{"formula": "HfZrO4", "sg": "Pc", "case": "Ti on Hf's site, net spin 1 μB at charge -1 and 2 μB at charge -2", "xc": "r2SCAN", "remark": "this method missed its lab check", "E(−2/−1) - E_VBM [eV]": 4.23, "E_CBM - E(−2/−1) [eV]": 0.24}
{"formula": "gas-phase reaction Mo(CO)5(NCMe) → Mo(CO)5 + MeCN", "case": "NCMe: acetonitrile", "xc": "a collision-limit estimate on r2SCAN-D4//PBE0-D3(BJ)", "remark": "not checked against measurements", "maximum possible log10 k∞ at 200 °C, k∞ in s⁻¹": 3.4, "maximum possible log10 k∞ at 300 °C, k∞ in s⁻¹": 5.9, "maximum possible log10 k∞ at 400 °C, k∞ in s⁻¹": 7.7}
{"formula": "(100) surface of TiN, initially bare, with 11.2 hydrogen atoms added per square nanometer", "case": "recoil ejection of NH3 from the surface, whole NH₃ group kicked along the outward surface normal, 1 N–Ti bond to the surface, group's N atom 0.49 Å below the topmost atom, 0.71 nm² cell, 0 K", "xc": "r2SCAN", "nitrogen–titanium bond length to the surface before the kick [Å]": 2.26, "average length of the N-H bonds within the group before the kick [Å]": 1.03, "pre-recoil total Bader charge of the fragment [e]": 0.00, "atoms-in-molecules (AIM) charge on the kicked N before the impulse [e]": -1.34, "mean Bader charge on the bonded Ti neighbors before the kick [e]": 1.73}
{"formula": "rearranged form of bare β-Si3N4(0001), after adsorbing 2.7 Cl per nm²", "case": "reaction 1/2 Cl2(g) → Cl(surface), 1.50 nm² cell", "xc": "rev-vdW-DF2//r2SCAN+rVV10", "remark": "not checked against measurements; a rebuilt layer, which a real surface needn't reach; its edge-sharing tetrahedra may be unusually reactive", "mean differential reaction energy over the range from zero to this coverage [eV]": -2.10}
{"formula": "tungsten mononitride", "sg": "Pm3̄m", "case": "tin substituting for tungsten (SnW)", "xc": "r2SCAN", "partial charge on tin from Bader analysis [e]": 1.56, "Sn magnetic moment [Bohr magnetons]": 0, "relaxation volume ΔV_rel [Å^3]": 3.8, "nearest Sn–N separation [Å]": 2.14}
{"formula": "AlF3", "case": "recoiling Al atom, α-AlF3 structure, bonded to 6 F, 176-atom cell at 0 K, kicked along [0.3 0.7 -1 0.59], 9° from pointing at a bonded neighbour, on a line that passes 0.3 Å from the F atom 1.8 Å ahead, one trajectory after a recoil of 67.5 eV", "xc": "r2SCAN molecular dynamics", "kinetic energy of the primary knock-on atom at 36.02 fs [eV]": 3.57, "kinetic energy of the primary knock-on atom at 53.93 fs [eV]": 0.84, "kinetic energy of the primary knock-on atom at 82.53 fs [eV]": 0.08, "kinetic energy of the primary knock-on atom at 120.96 fs [eV]": 0.19, "kinetic energy of the primary knock-on atom at 179.78 fs [eV]": 0.44, "kinetic energy of the primary knock-on atom at 271.32 fs [eV]": 2.61}
{"formula": "Be-for-Ru substitution in amorphous Ru₇₀Ta₃₀", "case": "arithmetic mean over sites", "xc": "RPBE on r2SCAN geometries", "remark": "the same calculation in r2SCAN missed its lab check; a learned potential made the glass; some hops differ from the host atom's; sites were chosen for an easy hop of the host's atom", "vacancy-hop activation energy relative to Ru self-diffusion (migration barrier difference minus binding energy) [eV]": -0.04}
{"formula": "cadmium(II) selenide", "sg": "P6₃mc", "case": "cleavage along the (101̄0) plane, hexagonal wurtzite, split between atomic layers originally 2.50 Å apart, Cd and Se in both surface layers", "xc": "r2SCAN", "remark": "on a k-mesh that may miss the band edges", "calculated energy gap E_g with the separation across the cleavage plane rigidly increased by 1.05 Å [eV]": 0.89, "calculated energy gap E_g with the separation across the cleavage plane rigidly increased by 1.4 Å [eV]": 0.84, "calculated energy gap E_g with the separation across the cleavage plane rigidly increased by 1.9 Å [eV]": 0.81, "calculated energy gap E_g with the separation across the cleavage plane rigidly increased by 2.6 Å [eV]": 0.81, "calculated energy gap E_g with the separation across the cleavage plane rigidly increased by 3.6 Å [eV]": 0.84}
{"formula": "polar orthorhombic Hf₀.₅Zr₀.₅O₂ (Pca2₁) with C on 1.56% of anion sites, charge-compensated by vacancies on 1.56% of O sites", "case": "fully relaxed, single Hf₁₆Zr₁₆CO₆₂ SQS", "xc": "r2SCAN+rVV10", "effective coordination number of Hf": 6.6, "mean Hf bond length [Å]": 2.130, "effective coordination number of Zr": 6.7, "mean Zr bond length [Å]": 2.150, "effective coordination number of O": 3.4, "mean O bond length [Å]": 2.138}
{"formula": "the reaction Ru(dmbd)(CO)3* + O* → Ru(CH3C(CH2)C(CH2)CH2)(CO)3* + OH* on Ru(10-15)", "case": "dmbd: 2,3-dimethylbutadiene", "xc": "optB88-vdW//rev-vdW-DF2", "remark": "the same calculation in rev-vdW-DF2 missed its lab check", "E_a relative to separately adsorbed reactants [eV]": 1.71}
{"formula": "polar orthorhombic (Pca21) Hf0.5Zr0.5O2 with Gd on 6.25% of the cation sites, Ti on 3.12% of the cation sites and compensating vacancies on 1.56% of the O sites", "case": "stress-free, one quasi-random Zr15Hf14Gd2TiO63 cell, single domain, axis 1 the long one and 3 along the polarization as counted from fluorite", "xc": "LDA", "remark": "not checked against measurements; uncertain, as one strain is very soft", "d31 [pm/V]": -0.1, "d32 [pm/V]": -2.3, "d15 [pm/V]": -0.6, "d24 [pm/V]": 10.4}
{"formula": "adsorbate-free Au(111) surface", "case": "ordered monolayer of the phosphonic acid C12H11O3P (R-PO(OH)2 → RPO3H* + ½ H2, R = biphenyl-4-yl), molecular coverage 4.58 nm⁻², 2 per periodic cell", "xc": "rev-vdW-DF2", "remark": "without the herringbone reconstruction", "average number of bonds to the surface [per molecule]": 2, "avg. bond length, adsorbate O to substrate Au [Å]": 2.31}
{"formula": "tantalum diboride", "sg": "P6/mmm", "case": "tin substituting for boron (SnB)", "xc": "optB86b-vdW on r2SCAN geometries", "remark": "not checked against measurements", "dissolution energy of Sn with elemental bulk Sn and B as reference states [eV]": 9.06}
{"formula": "amorphous Ga-Zn oxide (Ga:Zn = 1:2)", "case": "O atom (of a hydroxyl; neighbours Ga at 1.92 Å (which has 4 O), Zn at 2.03 Å (4 O), Zn at 2.25 Å (5 O); H at 0.982 Å; 0.98 Å from the defect) at an O vacancy holding two H (charge +2; as one H on metal and a hydroxyl; the missing O was bonded to 4 Zn; nearest metals Zn at 1.8 Å, Zn at 1.9 Å, Zn at 2.1 Å, Zn at 2.4 Å and Zn at 3.4 Å)", "xc": "LAK on r2SCAN geometries", "remark": "such values missed their lab check; a learned potential made the glass", "¹⁷O quadrupolar coupling constant C_Q [MHz]": -5.74, "asymmetry parameter η of the electric field gradient tensor": 0.52}
{"formula": "adsorbate-free Ag(111) surface", "case": "ordered monolayer of the phosphonic acid C10H6F17O3P (R-PO(OH)2 → RPO3* + H2, R = 1H,1H,2H,2H-perfluorodecyl)", "xc": "rev-vdW-DF2", "remark": "this kind of calculation missed its lab check", "SAM packing density with the lowest energy per adsorbate (2.32 vs 2.78 vs 3.47) [molecules/nm²]": 3.47}
{"formula": "AuAl", "sg": "P2₁/m", "case": "O at a vacancy of Au near Au on Al's site, replacing one 2e Al atom whose nearest neighbor is Au at 2.61 Å, cell with β = 92°", "xc": "LAK + defect scattering theory", "remark": "not checked against measurements; less reliable, as a host atom has left its site; may depend on the cell's size", "orientationally averaged specific residual resistivity (dilute limit) [μΩ cm per at.%]": 31.1}
{"formula": "interstitial H in amorphous In-Sn-Zn oxide (In:Sn:Zn = 4:1:1)", "case": "charge -1, with H bonded to In at 1.77 Å, In at 1.79 Å, and 2.26 Å from the nearest O", "xc": "r2SCAN", "remark": "a learned potential made the glass; this method's wavenumbers just missed their lab check", "frequency of the highest harmonic H mode [cm⁻¹]": 2046, "Bader net charge on hydrogen [e]": -0.43}
{"formula": "gaseous TaCl4(acac)", "case": "name: (acetylacetonato)tetrachlorotantalum", "xc": "G0W0@ωB97X-D3(BJ)//ωB97X-D3(BJ)", "remark": "not checked against measurements", "IE of occupied level 7, numbered from the top with degenerate levels merged [eV]": 12.0, "IE of occupied level 8, numbered from the top with degenerate levels merged [eV]": 12.4, "IE of occupied level 9, numbered from the top with degenerate levels merged [eV]": 12.6, "IE of occupied level 10, numbered from the top with degenerate levels merged [eV]": 12.9, "IE of occupied level 11, numbered from the top with degenerate levels merged [eV]": 13.2, "IE of occupied level 12, numbered from the top with degenerate levels merged [eV]": 13.3}
{"formula": "clean InP(110)", "case": "recoil ejection of P from the surface, velocity given to the P atom at 50° from the outward normal, random unshadowed azimuth, P-In bonds to the surface: 3, 0.01 Å beneath the highest atom, 1.47 nm² cell, T = 0 K", "xc": "r2SCAN", "remark": "on a coarse k-mesh that may miss the band edges", "calculated slab band gap before the recoil [eV]": 1.90}
{"formula": "amorphous Ta₂O₅ with a surface OH concentration of 4.7 per nm²", "case": "reaction O-H* + O-Zr(C5H5)(NMe2)2* → (O)2Zr(C5H5)(NMe2)* + HNMe2 (later ligand exchange; following O-H* + ZrCp(NMe2)3 → O-Zr(C5H5)(NMe2)2* + HNMe2; the grafted Zr is bonded to one O of the surface; one surface proton has also moved), 1.27 nm² surface cell", "xc": "r2SCAN+rVV10", "remark": "this method missed its lab check on barriers; a higher saddle may lie on the way; one patch of a glass that a learned potential made; the forward barrier counts from a state in which a bond has already changed; the saddle covers only a later part of the step; the saddle covers only part of the step; the saddle may be that of another motion; the starting surface has a lower form", "reverse barrier height with respect to the products in their adsorbed state [eV]": 0.77}
{"formula": "bare (010) facet of the β polymorph of Ga₂O₃", "case": "ordered monolayer of the alcohol C8H18O (R-OH → RO* + H*, R = octyl, H* on a surface anion), molecular coverage 4.37 nm⁻², 3 per periodic cell", "xc": "BEEF-vdW on rev-vdW-DF2 geometries", "remark": "this kind of calculation missed its lab check; such changes were mostly too negative", "coating-induced vacuum level shift without band bending [eV]": -1.68}
{"formula": "diamond-cubic Ge", "sg": "Fd-3m", "case": "Au on Ge's site, at the measured lattice, charge -2, spin 1/2, about Cs symmetry", "xc": "r2SCAN on HSE06 geometries", "remark": "sensitive to the k-mesh", "integrated spin density summed over all Au sites [electrons]": 0.16, "integrated spin density summed over all Ge sites [electrons]": 0.84}
{"formula": "amorphous Ga-Zn oxide (Ga:Zn = 1:5)", "case": "Zn atom (bonded to 4 O; to 5 O without the defect; 3.95 Å from the defect) at an O vacancy holding two H (charge +2; as one H on metal and a hydroxyl; the missing O was bonded to 2 Ga and 1 Zn; nearest metals Ga at 1.7 Å, Zn at 2.0 Å, Ga at 2.9 Å, Zn at 3.0 Å and Ga at 3.3 Å)", "xc": "r2SCAN", "remark": "such values missed their lab check; a learned potential made the glass", "zinc-67 quadrupolar coupling C_Q [MHz]": -23.3, "asymmetry parameter η of the electric field gradient tensor": 0.81}
{"formula": "3C-SiC", "sg": "F-43m", "case": "Y on Si's site, charge +1, 2 unpaired electrons, no free-carrier scattering, 1e20 defects/cm³", "xc": "HSE06 (partly with r2SCAN force constants) + T-matrix and Boltzmann transport", "remark": "the same calculation in r2SCAN missed its lab check on dopants that give free carriers; the defect's scattering is probably a little low; leaves out scattering by the defect's spin or reorientation; may not be converged in the phonon mesh; from a small supercell, whose images affect the defect strongly", "phonon thermal conductivity at 300 K with defect-induced force-constant changes but no mass difference [W/m-K]": 198}
{"formula": "gaseous Be4(NO3)6O", "case": "from the crystal with space group P3, 3 formula units per primitive cell", "xc": "rev-vdW-DF2", "permanent dipole moment [D]": 0.02, "lowest harmonic frequency [cm⁻¹]": 34, "average Be–O bond length [Å]": 1.637}
{"formula": "amorphous In-Zn mixed oxide with a molar In-to-Zn ratio of 1:3", "case": "Zn atom (bonded to 4 O; 2.79 Å from the defect) at an O vacancy with one H 3.5 Å away (charge -1; as H on metal; the missing O was bonded to 1 In and 3 Zn; the metals nearest to the vacant site are Zn at 1.5 Å, Zn at 2.0 Å, Zn at 2.1 Å, In at 2.1 Å and In at 3.5 Å)", "xc": "r2SCAN", "remark": "such values missed their lab check; a learned potential made the glass; it may ionize in a larger cell; metals trap two of the electrons, and in HSE06 such forms are almost never as stable as charge +1", "zinc-67 quadrupolar coupling C_Q [MHz]": 30.4, "asymmetry parameter η of the electric field gradient tensor": 0.41}
{"formula": "H_i point defect near the interface of a-Y₂O₃ on a-SiO₂", "case": "3.8 Å from interface 1 in a-Y₂O₃, bonded to 1 O for q = +2 and to 3 Y for q = -1, E_F at the VBM of a-Y₂O₃, relative to H₂ molecules", "xc": "r2SCAN", "remark": "one site in one model; its depth differs with its charge; not checked against measurements", "E_form(q = -1) [eV]": 2.21}
{"formula": "interstitial O near the interface of amorphous ZrO2 on amorphous Al2O3", "case": "2.7 Å into the amorphous Al2O3 from interface 1, bonded to 1 Al + 1 O at charge +2, bonded to 2 Al + 1 Zr at charge -2", "xc": "HSE06", "remark": "one site in one model; not converged with the cell's size; its depth differs with its charge; this method missed its lab check", "Hubbard U of the defect level, U_eff, with q = 0 as the middle charge state [eV]": 0.47, "Hubbard U of the defect level, U_eff, with q = -1 as the middle charge state [eV]": 0.07}
{"formula": "SiHCl₃ on an otherwise clean Ta(110) surface", "case": "adsorbed as the whole molecule, 0.81 per square nanometre", "xc": "r2SCAN+rVV10", "remark": "this method missed its lab check; at best metastable, as a reacted form is lower in r2SCAN+rVV10", "ΔE_ads (negative means binding) [eV]": -0.51}
{"formula": "(La,Gd):Hf₀.₅Zr₀.₅O₂, tetragonal P42/nmc, 3.12% La plus 3.12% Gd cation-site substitution with compensating vacancies on 1.56% of O sites", "case": "fully relaxed, single Hf₁₅Zr₁₅LaGdO₆₃ SQS", "xc": "HSE06 on r2SCAN+rVV10 geometries", "remark": "not checked against measurements; the tetragonal cell is distorted, and is tetragonal only on average; 4f levels left out", "calculated band gap (counting any defect levels) [eV]": 5.6}
{"formula": "amorphous InGaZnO₄ with a surface OH density of 6.9 nm⁻²", "case": "surface O atom (bonded to Ga and In; 2.8 Å below the adsorbate-free surface's top heavy atom) beside the adsorbed product of the step O-H* + O-AlMe(OiPr)* → (O)2Al(OiPr)* + CH4 (earlier: AlMe2(OiPr) monomer binds at O-H and loses Me as CH4), surface concentration Γ = 0.86 nm⁻²", "xc": "PBEsol ΔSCF on r2SCAN+rVV10 geometries", "remark": "its lab check passed, but had no case like this; one small patch, and a learned potential made the glass; the surface is metastable, as it has a lower form; the product may have lower forms", "O 1s BE (vs. E_vac of the adsorbate-free surface, one-point calibration to experiment) [eV]": 534.35, "O 1s binding energy shift relative to the substrate peak [eV]": -0.30}
{"formula": "polar Pca2₁ HfO₂ with cation-site fractions of 6.25% Sr and 6.25% Mo", "case": "σ = 0, Hf₂₈Sr₂Mo₂O₆₄ SQS (one configuration), lowest path found for P reversal of 32 f.u., no constraint on the path", "xc": "LDA", "remark": "not checked against measurements; the saddle is unconfirmed", "polarization switching barrier [meV per formula unit]": 19.1}